Computed values

formula & space group & case & expt. & method & remark & result \\
\hline
Pb2NbTiO6 & P4/mmm & Bi substituting for Ti, 1 in 4 & - & DFT (LDA) & - & cell length a 4.015 Å; lattice constant c 8.035 Å; mean distance between the dopant and its 6 nearest neighbours 2.204 Å; relative change in mean atomic volume 5.230 % \\
TiVO4 & Cmmm & (010) face, 13.1 Å thick film & - & DFT-PBEsol & doubtful: it includes the strain energy of another functional's geometry & surface energy γ 0.53 J m-2 \\
thortveitite-type Cd2V2O7 & - & (110) face, 16.6 Å thick film & - & vdW-DF & doubtful: it includes the strain energy of another functional's geometry & surface energy γ 0.48 J m-2 \\
CdZn & - & (11-20) film, about 9 Å thick & - & DFT-PBE & - & calculated band-gap energy 0.00 eV \\
PdTe2 & P-3m1 & (10-10) face, 10.5 Å thick film & - & DFT-PBEsol & - & ⟨dNN⟩ 2.639 Å; z_max − z_min of the slab's atomic positions 9.096 Å; smallest interatomic separation 2.631 Å \\
Sn5ZnO6 & Pmm2 & 2D slab, 2-layer & - & PBE+D3(BJ) & - & ⟨dNN⟩ 2.162 Å; distance between the outermost atomic planes 7.227 Å; average layer-to-layer distance 4.813 Å \\
BaZn2As2 & - & (101)-oriented slab, around 12 Å in thickness, indices relative to the ordered structure's axes, outermost As exchanged for Bi & - & DFT-HSE06 & - & workfunction 3.69 eV \\
NiSi & Pmmn & (001) face, 4.7 Å thick film & NiSi (Pnma): work function = 4.82 eV & RPBE & - & workfunction 4.42 eV \\
α-quartz BeF2 & P3_121 & neutral fluorine vacancy (V_F), supercell size: 27 atoms & - & DFT-PBEsol & - & net μ_spin per cell 1 μB; maximum site-projected spin moment 0.156 μB \\
MgHg2S3 & P3m1 & (11-20) face, 8.2 Å thick film & - & WC & - & ionization potential 5.90 eV \\
rutile (TiO2) & - & neutral titanium vacancy (V_Ti), biaxial ε∥ = -1% on (001), 48 atoms/cell & - & DFT (LDA) & doubtful & net μ_spin per cell 0.359 μB; maximum site-projected spin moment 0.041 μB \\
AgCu & P3m1 & (11-20) face, 6.9 Å thick film & - & DFT-PBEsol & - & electronic density of states near the Fermi level (within about 0.2 eV) 0.288 states/eV per atom \\
beta-AlGaO3 & - & - & - & DFT (LDA) & - & mean atomic volume 10.0 Å³ per atom \\
BiP & R3m & (11-20) surface, 12.2 Å film & - & DFT-PBEsol & - & ionization potential 4.49 eV \\
GeBi2Se2Te2 & R3m & arsenic dopant on a selenium site (As_Se) (next to 6 Bi), 1 in every 8 substituted & - & DFT (LDA) & doubtful: the k-points may have missed a band edge, or a crossing of bands & calculated max. energy gap near EF 0.265 eV; calculated energy gap between occupied and unoccupied states 0.000 eV \\
ZrN & P63/mmc & neutral N vacancy, under +0.8% of biaxial strain in the (0001) plane, 36-atom cell & - & DFT-PBEsol & - & average outward displacement of the defect's nearest neighbors 0.047 Å; maximum atomic displacement in the host lattice 0.091 Å \\
Mg2HgZn2Te5 & Cm & neutral magnesium-on-tellurium antisite defect (Mg_Te) (site 1 of 5), vs. pure elements, 30 atoms/cell & - & DFT (LDA) & doubtful: it includes the strain energy of another functional's geometry & E_f 2.74 eV \\
ZrSn3Se7S & Cm & - & - & DFT-r2SCAN & doubtful: it includes the strain energy of another functional's geometry & ΔEf -0.68 eV atom⁻¹ \\
TaWMoS6 & Cm & neutral sulfur vacancy (V_S) (site 3 of 6), supercell size: 27 atoms & - & DFT-r2SCAN & doubtful & electronic density of states near the Fermi level (within about 0.4 eV) 0.311 states/eV per atom \\
ordered Cd0.875Zn0.125Se & P3m1 & - & - & mBJ & - & calculated max. energy gap near EF 2.041 eV; calculated energy gap between occupied and unoccupied states 2.041 eV \\
Ge2N2O & Cmc2_1 & (010) face, 8.8 Å thick film & - & HSE06@PBE & - & conduction band minimum below the vacuum level 4.56 eV \\
ordered Ga0.75Al0.25N & Cm & neutral nitrogen vacancy (V_N) (site 3 of 4), vs. pure elements, 32 atoms/cell & - & DFT-PBEsol & - & E_f 4.06 eV \\
Ga2AlP2As & P3m1 & neutral P-on-As antisite, 24-atom cell, from the pure elements & - & MACE-MPA-0 (machine-learned potential) & - & E_f -0.27 eV \\
BiSb3Se2Te4 & Cm & 2D slab, 2-layer & - & PBE+D3(BJ) & - & ⟨dNN⟩ 2.985 Å; distance between the outermost atomic planes 17.02 Å; average layer-to-layer distance 9.890 Å \\
rutile IrO2 & - & neutral iridium vacancy (V_Ir), supercell size: 24 atoms & - & DFT-PBEsol & - & average outward displacement of the defect's nearest neighbors 0.096 Å; maximum atomic displacement in the host lattice 0.135 Å \\
Sn4Se2TeS & C2/m & - & - & DFT-HSE06 & doubtful: it includes the strain energy of another functional's geometry & enthalpy of mixing ΔH_mix from the R-3m end members Sn2SeTe and Sn2SeS 14.34 meV/atom \\
In2MoO6 & P4_2/mnm & (001) face, 19.3 Å thick film & - & DFT-PBE & - & ⟨dNN⟩ 1.978 Å; z_max − z_min of the slab's atomic positions 17.32 Å; smallest interatomic separation 1.889 Å \\
Al6P5N & P31m & - & - & DFT-PBE & - & ΔEf -0.68 eV atom⁻¹ \\
alpha-quartz SiO2 & P3_121 & (10-10) face, 5.7 Å thick film & surface energy = 1 J/m² (quartz, single crystal, (10-10) face) & DFT-PBEsol & - & surface energy γ 1.99 J m-2 \\
Ga2Al2SbAs3 & Fmm2 & - & - & DFT-PBE & - & mean atomic volume 25.2 Å³ per atom \\
B3PSb2 & P3m1 & neutral antimony vacancy (V_Sb) (site 1 of 2), +1% biaxial strain in the (0001) plane (cubic {111}), 54-atom supercell & - & PBEsol+D3(BJ) & - & net μ_spin per cell 0.991 μB; maximum site-projected spin moment 0.140 μB \\
MoSiAs & P4/nmm & - & - & DFT-PBE & - & electronic density of states near the Fermi level (within about 0.4 eV) 0.567 states/eV per atom \\